Computed values

Formula, Space group, System, Theory, Remark, Result
Ba2MgGe2O7, P-421m, "S substituting for O (next to 1 Ge), 1 in 14", HISS, -, theoretical widest gap near the Fermi level 5.287 eV; theoretical gap between filled and empty levels 5.287 eV
tetragonal BaSc2As2, "I4/mmm, no. 139", "(101) surface plane, 4.2 Å film", PBEsol, -, density of states within about 0.2 eV of the Fermi level 1.556 states/eV per atom
CaFe2Si2, I4/mmm, "neutral Fe vacancy, 25-atom cell, from the pure elements", MACE-MPA-0 (machine-learned potential), -, formation energy 1.23 eV
rhombohedral Fe6Co, "R-3, no. 148", "(11-20) surface plane, 15.7 Å film", LDA, doubtful: it includes the strain energy of another functional's geometry, surface energy 3.67 J/m²
orthorhombic Ca2GaAl, "Cmcm, no. 63", "Pb_Ga, 1 in 8", HISS, -, density of states within about 0.4 eV of the Fermi level 0.443 states/eV per atom
Ag7In3, C2/m, "(100) surface, 14.6 Å film", HSE06, -, work function 4.14 eV
Ir3Ga2Al, P4/mmm, "Si substituting for Ga, 1 in 8", r2SCAN, -, lattice constant a 2.938 Å; lattice constant c 9.501 Å; mean distance from the doped site to its 8 nearest neighbours 2.565 Å; change in volume per atom -0.272 %
stannite Cu2CdSnSe4, I-42m, "Si substituting for Sn, 12.5% Si", rev-vdW-DF2, -, theoretical gap between filled and empty levels 0.000 eV
YTaO4, Pmn21, "(100) surface, 10.6 Å film", HSE06, "doubtful: the cells may differ in a second way, such as a distortion that only some of them made, so their differences needn't come from the stated change", mean distance to the nearest neighbour 1.945 Å; shortest distance between two atoms 1.742 Å
tetragonal Ti5AlSb2, "I4/mcm, no. 140", -, vdW-DF-cx, -, density of states within about 0.4 eV of the Fermi level 0.949 states/eV per atom
Mg3Si2, -, "film, in (100) orientation,, about 8 Å thick, with In for the outermost Mg", TM, -, density of states within about 0.2 eV of the Fermi level 0.325 states/eV per atom
tetragonal ZrNbGa, "P4/nmm, no. 129", "neutral Ga_Zr, 24-atom cell", PBEsol, -, density of states within about 0.4 eV of the Fermi level 0.735 states/eV per atom
tetragonal magnesium fluoride, -, "(110) surface plane, 16.4 Å film", r2SCAN+D4, -, surface energy 0.87 J/m²
monoclinic Mg3Zn3S4Se2, "Cm, no. 8", "As_Se (next to 2 Mg and 2 Zn), 1 in 6", r2SCAN+D3(BJ), -, net spin moment of the cell 1 μB; largest spin moment on one atom 0.390 μB
Ba2Pt3AuGa4, P-4m2, "neutral Pt vacancy (4-fold site), 30-atom cell, from the pure elements", r2SCAN+SOC, doubtful: it includes the strain energy of another functional's geometry, formation energy 1.20 eV
monoclinic SrPd3P, "C2/m, no. 12", -, PBEsol+DMFT, -, largest lasting moment of a d shell in the paramagnet 0.034 μB; largest instantaneous moment of a d shell 0.625 μB
Ta3Al2C, P4132, "Si substituting for C, 1 in 4", HSE06, -, substitution energy 2.68 eV
tetragonal HfTi2Si2, "P4/mbm, no. 127", -, PBEsol+DMFT, -, largest lasting moment of a d shell in the paramagnet 0.111 μB; largest instantaneous moment of a d shell 1.632 μB; mass enhancement of the quasiparticles 1.107
monoclinic HfTiGaSi2, "Cm, no. 8", -, BEEF-vdW, -, density of states within about 0.4 eV of the Fermi level 0.507 states/eV per atom; energy of mixing from Hf2GaSi2 and Ti2GaSi2 in the Immm structure 12.85 meV/atom
monoclinic Hg3Zn5S8, "Pm, no. 6", -, HSE06, -, theoretical widest gap near the Fermi level 1.811 eV; theoretical gap between filled and empty levels 1.811 eV
monoclinic Pb4O2SBr2, "C2/m, no. 12", "(010) surface plane, 4.1 Å film", PBEsol, -, theoretical band gap 2.13 eV
KGeNO, Pca21, "(100) surface, 14.4 Å film", r2SCAN+rVV10, -, ionization energy 5.03 eV
monoclinic ScIBr, "P21/m, no. 11", "free-standing 2D crystal, 2 layers", HSE06+D3(BJ), -, theoretical band gap 0.00 eV
YbCrO3, Pnma, "neutral O interstitial, 40-atom cell", PBEsol, 4f levels left out; 4f moments left out, theoretical widest gap near the Fermi level 1.042 eV; theoretical gap between filled and empty levels 1.042 eV